Simulation summary

LAK run on cubic PbLiH3 (Pm-3m) finished: isotropic shear modulus μ (Hill approximation) = 37.24 GPa, Young's modulus (Voigt–Reuss–Hill average) = 87.94 GPa, elastic stiffness constant C11 = 96.94 GPa, elastic stiffness constant C12 = 20.36 GPa, elastic stiffness constant C44 = 36.56 GPa
PET-OMat-S (machine-learned potential) run on cubic Cd2Zr (Fd-3m), with the lattice vectors of ZrZn2 finished: isotropic shear modulus μ (Hill approximation) = 96.15 GPa, Young's modulus (Voigt–Reuss–Hill average) = 255.7 GPa, elastic stiffness constant C11 = 374.9 GPa, elastic stiffness constant C12 = 187.5 GPa, elastic stiffness constant C44 = 97.80 GPa, Poisson's ratio (Voigt–Reuss–Hill average) = 0.330
SevenNet-0 (machine-learned potential) run on Ga2AlPAs2 (Pm) finished: isotropic shear modulus μ (Hill approximation) = 30.79 GPa, Young's modulus (Voigt–Reuss–Hill average) = 80.28 GPa
GFN1-xTB (tight binding) run on trigonal Sn2Ge5Si5 (P3m1) finished: isotropic shear modulus μ (Hill approximation) = 26.36 GPa, Young's modulus (Voigt–Reuss–Hill average) = 69.95 GPa, elastic stiffness constant C11 = 101.0 GPa, elastic stiffness constant C12 = 48.93 GPa, elastic stiffness constant C13 = 45.49 GPa, elastic stiffness constant C33 = 125.9 GPa
GGA-PBEsol run on trigonal Ga3NP2 (P3m1) (remark: doubtful) finished: isotropic shear modulus μ (Hill approximation) = 52.43 GPa, Young's modulus (Voigt–Reuss–Hill average) = 133.7 GPa, elastic stiffness constant C11 = 167.0 GPa, elastic stiffness constant C12 = 64.05 GPa, elastic stiffness constant C13 = 54.37 GPa, elastic stiffness constant C33 = 213.2 GPa
GGA-PBE run on scheelite ReNaO4 finished: isotropic shear modulus μ (Hill approximation) = 8.91 GPa, Young's modulus (Voigt–Reuss–Hill average) = 23.71 GPa, elastic stiffness constant C11 = 40.74 GPa, elastic stiffness constant C12 = 6.60 GPa, elastic stiffness constant C13 = 19.63 GPa
rVV10 run on cubic perovskite PbSnO3 (Pm-3m) finished: isotropic shear modulus μ (Hill approximation) = 81.84 GPa, Young's modulus (Voigt–Reuss–Hill average) = 207.8 GPa, elastic stiffness constant C11 = 270.8 GPa, elastic stiffness constant C12 = 89.72 GPa, elastic stiffness constant C44 = 76.51 GPa
GGA-PBEsol run on orthorhombic InBr (Cmcm) finished: isotropic shear modulus μ (Hill approximation) = 9.64 GPa, Young's modulus (Voigt–Reuss–Hill average) = 25.27 GPa
r2SCAN meta-GGA run on Sr6N2BiAs (Fm-3m) finished: isotropic shear modulus μ (Hill approximation) = 41.44 GPa, Young's modulus (Voigt–Reuss–Hill average) = 97.38 GPa, elastic stiffness constant C11 = 111.4 GPa, elastic stiffness constant C12 = 19.20 GPa, elastic stiffness constant C44 = 38.61 GPa
MACE-MPA-0 (machine-learned potential) run on tetragonal Hf2SnBaO6 (P4/mmm) finished: isotropic shear modulus μ (Hill approximation) = 77.32 GPa, Young's modulus (Voigt–Reuss–Hill average) = 201.0 GPa, elastic stiffness constant C11 = 305.7 GPa, elastic stiffness constant C12 = 99.69 GPa, elastic stiffness constant C13 = 95.30 GPa, elastic stiffness constant C33 = 314.6 GPa
MACE-MPA-0 (machine-learned potential) run on monoclinic Pd2Co3 (C2/m) finished: isotropic shear modulus μ (Hill approximation) = 78.29 GPa, Young's modulus (Voigt–Reuss–Hill average) = 205.7 GPa, Poisson's ratio (Voigt–Reuss–Hill average) = 0.313, longitudinal sound velocity vl (polycrystalline) = 5.376 km/s, transverse sound velocity vt of the polycrystalline aggregate = 2.802 km/s, Debye temperature derived from elastic moduli = 397.2 K
SevenNet-l3i5 (machine-learned potential) run on CoPtNi2 (Pmmm) finished: isotropic shear modulus μ (Hill approximation) = 79.02 GPa, Young's modulus (Voigt–Reuss–Hill average) = 212.6 GPa, Poisson's ratio (Voigt–Reuss–Hill average) = 0.345, longitudinal sound velocity vl (polycrystalline) = 5.143 km/s, transverse sound velocity vt of the polycrystalline aggregate = 2.501 km/s, Debye temperature derived from elastic moduli = 363.4 K
GGA-PBEsol run on orthorhombic CaMgO2 (Pmn2_1) finished: isotropic shear modulus μ (Hill approximation) = 38.35 GPa, Young's modulus (Voigt–Reuss–Hill average) = 102.2 GPa
r2SCAN meta-GGA run on 2H-GeC, initialized in the wurtzite phase finished: isotropic shear modulus μ (Hill approximation) = 164.1 GPa, Young's modulus (Voigt–Reuss–Hill average) = 382.2 GPa, energy relative to the P3m1 phase = 3.56 meV/atom, Poisson's ratio (Voigt–Reuss–Hill average) = 0.165, HV (empirical estimate) = 24.77 GPa
PET-OMat-S (machine-learned potential) run on Pd2Pt2GeSi3 (Pm) finished: isotropic shear modulus μ (Hill approximation) = 59.50 GPa, Young's modulus (Voigt–Reuss–Hill average) = 157.4 GPa, Poisson's ratio (Voigt–Reuss–Hill average) = 0.323, longitudinal sound velocity vl (polycrystalline) = 4.746 km/s, transverse sound velocity vt of the polycrystalline aggregate = 2.428 km/s, Debye temperature derived from elastic moduli = 323.9 K
PET-OMat-S (machine-learned potential) run on L12 Pt3Fe (remark: not the ground state) finished: isotropic shear modulus μ (Hill approximation) = 80.79 GPa, Young's modulus (Voigt–Reuss–Hill average) = 214.2 GPa, elastic stiffness constant C11 = 276.4 GPa, elastic stiffness constant C12 = 169.1 GPa, elastic stiffness constant C44 = 106.3 GPa